Calculated properties

With r²SCAN, we obtain for NbW3 (space group Fm-3m) a volume of 16 Å³/atom.
Calculations on ZrTaSnS6 (space group Cm) with PBE+D3(BJ) yield a lattice constant a of 13.03 Å, a lattice constant b of 3.534 Å, a lattice constant c of 8.505 Å, a density of 5.076 g/cm³, a mean distance to the nearest neighbour of 2.499 Å and a β of the conventional cell of 103.0 °.
Calculations on Hf4CN3 (space group No. 12) with r²SCAN yield a lattice constant a of 10.65 Å, a lattice constant b of 3.212 Å, a lattice constant c of 5.566 Å and a β of the conventional cell of 99.96 °.
With PBEsol, we obtain for the NbBSi2(11-20) surface (space group No. 160) (4.7 Å thick film) a density of states within about 0.2 eV of the Fermi level of 0.481 states/eV per atom.